Simulation summary

Calculations on NiSn (C2/m) with r2SCAN yield a mean distance from the Ni site to its first shell of neighbours of 2.694 Å.